Simulation summary

RPBE on r²SCAN geometries gives an B atom occupying an Ti site in amorphous Ti$_{38}$B$_{25}$N$_{37}$ (mean over sites) (remark: not checked against measurements; a learned potential made the glass) a substitutional defect formation energy (bulk B and bulk Ti reservoirs) of 2.89 eV.
rev-vdW-DF2 predicts that Ga in place of one Co atom 3.8 Å below the Co/Si-terminated CoSi2(110) surface (remark: this method missed its lab check on pure metals) has an E$_{sub}$ (Ga from GaH$_{3}$(g) − 3/2 H$_{2}$(g), Co to FM bulk Co) of 0.86 eV.
PBEsol on r²SCAN geometries predicts that an Sb atom occupying an W site in amorphous WSi$_{2}$ (mean over sites) (remark: not checked against measurements; a learned potential made the glass) has a substitutional defect formation energy (bulk Sb and bulk W reservoirs) of 2.83 eV.
BEEF-vdW on rescaled rev-vdW-DF2 geometries predicts that H_Si in Ti$_{5}$Si$_{3}$(0001) (Si/Ti-terminated, site depth 5.1 Å) (H sits at the side of the vacancy, whose formation is included) (remark: the same calculation in rev-vdW-DF2 missed its lab check on pure metals) has a substitution energy of H for Si, H from gaseous ½ H$_{2}$, Si returned to solid Si of 3.11 eV.
BEEF-vdW on rescaled rev-vdW-DF2 geometries gives Zr_Co in CoSi(100) (Co/Si-terminated, site depth 4.3 Å) (remark: the same calculation in rev-vdW-DF2 missed its lab check on pure metals; the clean slab may be magnetic) a Zr-for-Co substitutional energy E$_{subst}$ (reference states: pure solid Zr, pure ferromagnetic solid Co) of 2.89 eV.
r²SCAN+rVV10 on rescaled rev-vdW-DF2 geometries predicts that a ferromagnetic Ni(111) slab with one Ag-for-Ni substitution 2.0 Å below the surface (remark: the same calculation in rev-vdW-DF2 missed its lab check on pure metals) has an Ag-for-Ni substitutional energy E$_{subst}$ (reference states: pure solid Ag, pure ferromagnetic solid Ni) of 1.32 eV and an E$_{seg}$ (vs. equivalent site 4.0 Å deep, negative when this site is preferred) of -0.03 eV.
r²SCAN+rVV10 on rescaled rev-vdW-DF2 geometries predicts that Nb in place of one Rh atom in the top plane of the stepped Rh(211) surface (remark: the same calculation in rev-vdW-DF2 missed its lab check on pure metals; the slab may have a lower magnetic state) has a substitution energy of Nb for Rh relative to bulk Nb and bulk Rh of -1.50 eV and an E$_{seg}$ (vs. equivalent site 4.5 Å deep, negative when this site is preferred) of 0.25 eV.
RPBE on rescaled rev-vdW-DF2 geometries predicts that In in place of one Zr atom 4.3 Å below the Si-terminated ZrSi2(021) surface (axes c < a < b) (remark: the same calculation in rev-vdW-DF2 missed its lab check on pure metals) has an energy change on replacing one zirconium atom with indium drawn from gaseous InH$_{3}$ less 3/2 H$_{2}$, the removed atom going to solid zirconium of 3.21 eV.
RPBE on r²SCAN geometries gives an Sb atom occupying an Ru site in amorphous Ru$_{46}$W$_{28}$N$_{26}$ (mean over sites) (remark: not checked against measurements; a learned potential made the glass; only 2 sites gave a value) a substitutional defect formation energy (bulk Sb and bulk Ru reservoirs) of 0.22 eV.
BEEF-vdW on rescaled rev-vdW-DF2 geometries predicts that Ag on one Ti site 0.2 Å below the TiN(100) surface (Ag relaxes off the site) (remark: the same calculation in rev-vdW-DF2 missed its lab check on pure metals) has a substitution energy of Ag for Ti relative to bulk Ag and bulk Ti of 4.37 eV and an E$_{seg}$ (vs. equivalent site 4.2 Å deep, negative when this site is preferred) of -2.29 eV.
r2SCAN meta-GGA gives an Pd atom occupying an Ni site in amorphous Ni$_{55}$W$_{45}$ (mean over sites) (remark: not checked against measurements; a learned potential made the glass) a substitutional defect formation energy (bulk Pd and bulk Ni reservoirs) of 0.46 eV.
PBEsol on r²SCAN geometries gives an Au atom occupying an Ti site in amorphous Ti$_{35}$Al$_{15}$N$_{50}$ (mean over sites) (remark: not checked against measurements; a learned potential made the glass) a substitutional defect formation energy (bulk Au and bulk Ti reservoirs) of 4.10 eV.
RPBE on rescaled rev-vdW-DF2 geometries gives the Zr_Si defect 2.5 Å beneath the Ni/Si-terminated (111) surface of NiSi (axes b < a < c) (remark: the same calculation in rev-vdW-DF2 missed its lab check on pure metals; a whole plane shifted sideways, so it may depend on the slab's size) a substitution energy of Zr for Si relative to bulk Zr and bulk Si of 0.04 eV and an E$_{seg}$ (vs. equivalent site 4.9 Å deep, negative when this site is preferred) of -0.54 eV.
BEEF-vdW on rescaled rev-vdW-DF2 geometries gives Nb_Al in NiAl(100) (Al-terminated, top-plane site) (remark: the same calculation in rev-vdW-DF2 missed its lab check on pure metals; the clean slab may be magnetic) a substitution energy of Nb for Al relative to bulk Nb and bulk Al of 1.20 eV.
BEEF-vdW on rescaled rev-vdW-DF2 geometries predicts that the Rh_Co defect 4.1 Å beneath the Al/Co-terminated (110) surface of CoAl (remark: the same calculation in rev-vdW-DF2 missed its lab check on pure metals) has a Rh-for-Co substitutional energy E$_{subst}$ (reference states: pure solid Rh, pure ferromagnetic solid Co) of -0.78 eV.
r²SCAN+rVV10 on rescaled rev-vdW-DF2 geometries predicts that Zn in place of one N atom 2.4 Å below the N-terminated ε-TaN(10-11) surface (remark: the same calculation in rev-vdW-DF2 missed its lab check on pure metals) has a substitutional formation energy of Zn on the N site relative to bulk Zn and NH$_{3}$(g) − 3/2 H$_{2}$ of 6.69 eV and an E$_{seg}$ (vs. equivalent site 4.8 Å deep, negative when this site is preferred) of -1.05 eV.